DFT results

SnCo3Mo3GeSi2 (Pm, no. 6) by DFT (r2SCAN) (remark: doubtful: the cell and its end members may not have kept one structure) -> excess enthalpy over a mechanical mixture of Pm Mo3Co3Ge2Si2 and Pm Mo3Co3Sn2Si2 27.68 meV atom⁻¹